compound	space group	case	method	remark	result	experiment
monoclinic YLuH$_{2}$O$_{2}$S$_{2}$	Pm	-	LAK	doubtful: it includes the strain energy of another functional's geometry	mixing energy relative to YHOS and LuHOS in the P21/m structure 1.998 meV atom⁻¹	-
In2CrTeO8	Cmmm	(010) surface, 6.9 Å film	r²SCAN	-	valence band maximum below the vacuum level 6.93 eV	-
monoclinic MnRhBi$_{3}$	C2/m	-	r²SCAN	-	density of states within about 0.4 eV of the Fermi energy 0.442 states/eV per atom; spin polarisation near the Fermi level 1.01 %; maximum local spin moment 4.341 μ_B	-
alpha-SrSiO3	C2/c	Nb substituting for Si (site 2 of 2), 1 in 6	r²SCAN	doubtful: two programs disagree under PBEsol	maximum local spin moment 0.435 μ_B	-
NbWGeSi3	P4mm	-	PBEsol+DMFT	-	largest screened d-shell local moment in the paramagnetic phase 0.086 μ_B; max. instantaneous d moment 1.716 μ_B	-
hexagonal TaWCN	P-6m2	-	MGGAC	-	density of states within about 0.2 eV of the Fermi energy 0.139 states/eV per atom	-
hexagonal VFeSb	P6$_{3}$/mmc	(10-10) slab, t$_{film}$ = 11.3 Å	r²SCAN+rVV10	-	density of states within about 0.2 eV of the Fermi energy 0.840 states/eV per atom; spin polarisation near the Fermi level -0.36 %; maximum local spin moment 3.179 μ_B	-
LuTeH	P-6m2	-	SCAN+rVV10	doubtful: it includes the strain energy of another functional's geometry	formation enthalpy -1.15 eV/atom	-
orthorhombic ordered PbS$_{0.75}$Se$_{0.25}$	Pmmn	(100) slab, t$_{film}$ = 10.5 Å	optB86b-vdW	-	valence band maximum below the vacuum level 4.51 eV	-
ZrCu3	P63/mmc	(0001) surface, 4.2 Å film	HSE	doubtful	density of states within about 0.2 eV of the Fermi energy 0.667 states/eV per atom	-
tetragonal BaTiO3	P4mm	-	LDA	-	calculated largest E$_{g}$ near the Fermi energy 1.789 eV; calculated gap between the highest occupied and lowest unoccupied levels 1.789 eV	band gap = 3.3 eV (perovskite, approximate)
triclinic AgAlSiTe$_{3}$Se	P1	-	GGA-PBEsol	-	atomic volume 28.2 Å³ per atom	-
monoclinic gallium(III) selenide	C2/m	neutral selenium vacancy (site 3 of 3), 30-site supercell	rVV10	-	calculated largest E$_{g}$ near the Fermi energy 0.986 eV; calculated gap between the highest occupied and lowest unoccupied levels 0.986 eV	undoped Ga2Se3 (β, Cc): band gap = 2.04 eV (77 K, indirect, electroabsorption)
columbite titanium dioxide	-	substitutional barium impurity at the titanium site, 1 out of 16	LDA	doubtful: it includes the strain energy of another functional's geometry	ΔE$_{sub}$ 6.24 eV	-
1T-titanium ditelluride	-	substitutional germanium impurity at the tellurium site, 1 out of 18	PET-OMat-S (machine-learned potential)	doubtful: it includes the strain energy of another functional's geometry	ΔE$_{sub}$ 1.86 eV	-
monoclinic ordered CaMg$_{5}$Al$_{0.5}$InGa$_{0.5}$	C2	-	rMS-RPBEl	-	atomic volume 24.3 Å³ per atom	-
orthorhombic K$_{2}$PdS$_{2}$	Cmc2$_{1}$	(010) slab, t$_{film}$ = 22.9 Å	TASK	-	valence band maximum below the vacuum level 2.69 eV	-
monoclinic Ga$_{4}$AlBN$_{4}$BiSb	Cm	-	HSE	doubtful: it includes the strain energy of another functional's geometry	formation enthalpy 0.03 eV/atom	-
orthorhombic KZrF$_{5}$	Immm	(001) slab, t$_{film}$ = 4.6 Å	HSE	-	surface energy σ 0.18 J/m²	-
HgZnSeTe	Pm	neutral Te vacancy (next to 3 Hg and 1 Zn), 24-atom cell, from the pure elements	LDA	doubtful: it includes the strain energy of another functional's geometry	formation energy 3.11 eV	-
Sc4Ru3Fe	I4/mmm	(100) surface, 6.7 Å film	r²SCAN	-	average distance from each atom to its closest neighbor 2.689 Å; extent of the slab's atomic coordinates along the surface normal 4.685 Å; smallest interatomic separation 2.628 Å	-
cubic In$_{2}$Ge	Fm-3m	(110) slab, t$_{film}$ = 11.9 Å	WC	-	density of states within about 0.2 eV of the Fermi energy 0.564 states/eV per atom	-
calcium metagermanate wollastonite	-	substitutional copper impurity at the germanium site (site 2 of 3), 1 out of 6	r²SCAN+rVV10	-	calculated largest E$_{g}$ near the Fermi energy 2.692 eV; calculated gap between the highest occupied and lowest unoccupied levels 0.938 eV	-
ScRuPtSn	I-4m2	-	PET-OMat-S (machine-learned potential)	-	formation enthalpy -0.69 eV/atom	-
monoclinic Zr$_{2}$TiS$_{4}$Se$_{2}$	Cm	2D sheet, 1 monolayer	rVV10	-	valence band maximum below the vacuum level 5.98 eV	-
UPtAl	P-62m	neutral Pt vacancy (next to 6 Al and 3 U), 27-atom cell, from the pure elements	MS-B86bl	doubtful: it includes the strain energy of another functional's geometry	formation energy 4.00 eV	-
K2Li2HfSe4	C2/m	-	GGA-PBEsol	-	polycrystalline shear modulus in the Voigt-Reuss-Hill approximation 21.18 GPa; Hill Young's modulus E$_{H}$ 52.56 GPa; polycrystalline Poisson's ratio ν (Hill average) 0.241; longitudinal wave speed c$_{L}$ in a polycrystal 3.673 km s⁻¹; isotropic aggregate V$_{S}$ 2.145 km s⁻¹	-
tetragonal Pd$_{2}$CuAl	I4/mmm	(100) slab, t$_{film}$ = 8.0 Å	PET-MAD-S 1.6 (machine-learned potential)	-	surface energy σ 1.68 J/m²	-
tetragonal InSn	I4$_{1}$/amd	(110) slab, t$_{film}$ = 5.1 Å	LDA	-	E$_{vac}$ − E$_{F}$ 4.32 eV	-
trigonal LaCrP$_{2}$O$_{8}$	P-3	-	WC	-	maximum local spin moment 2.734 μ_B	-
tetragonal Hf$_{5}$NbRu$_{4}$	P4/mmm	(101) slab, t$_{film}$ = 12.6 Å	r²SCAN+rVV10	-	density of states within about 0.2 eV of the Fermi energy 0.509 states/eV per atom	-
trigonal Be$_{3}$ZnCd$_{2}$Se$_{3}$Te$_{3}$	P31m	-	GGA-PBEsol	-	Γ-point frequency of the computational cell's topmost phonon branch 501.8 cm^-1; mixing energy relative to BeCdSeTe and BeZnSeTe in the P3m1 structure -2.184 meV atom⁻¹; m$_{h}$* (harmonic average over directions) 0.312 mₑ; polycrystalline shear modulus in the Voigt-Reuss-Hill approximation 26.58 GPa; Hill Young's modulus E$_{H}$ 69.08 GPa; polycrystalline Poisson's ratio ν (Hill average) 0.299	-